DFT results

According to r2SCAN, initial state alone, Ca12V7MoO32 in P1, #1 (element: Mo) has an average Mo 3d5/2 binding energy in the initial-state approximation of 229.71 eV and a site-to-site spread (max − min) of Mo 3d5/2 binding energies in the initial-state approximation of 0.00 eV.